Simulation summary

With r²SCAN + SOC, we obtain for ZnK₄As₂ [R3̄m, No. 166] (remark: The undoped crystal's own electrons and holes change the coefficient by 10 μV/K or more up to 10¹⁸ per cm³ at 900 K, and the second set's often at heavier doping and lower temperature too. Those values hang on the gap, and on giving electrons and holes the same relaxation time. r2SCAN usually makes a gap too narrow. HSE06 gives these bands a gap of 1.41 eV) an intrinsic carrier concentration at 900 K of 1.3e+17 cm⁻³. Calculations on Nb₃LiO₈ [P2₁/c, No. 14] with r2SCAN yield an optical permittivity ε_opt of 5.16, an ionic contribution to the dielectric constant of 29.2, an index of refraction of 2.27, a birefringence of 0.105, a normal-incidence reflectance below the band gap of 0.151 and an electronic polarisability of 19.1 Å³ per formula unit.